Simulation summary

Q: What does DFT (LDA) give for the (11-20) surface of HfZrN2 [P-6m2] (4.7 Å film)?
A: The theoretical band gap is 0.00 eV.

Q: What does hybrid DFT (HSE06) give for a thin film exposing the (010) face of InN3ScY (≈7-Å-thick layer with the outermost Y substituted by La, indices in the ordered crystal's lattice basis)?
A: The theoretical band gap is 2.14 eV.